Calculated properties

Crystal  Space group  System  Method  Density of states within about 0.2 eV of the Fermi level [states/eV per atom]
Hf3Ti2In  -  (010) film, about 13 Å thick ({110} on the underlying tetragonal axes)  r2SCAN  1.490
LaZn$_{2}$In  Pmma  -  r2SCAN  0.367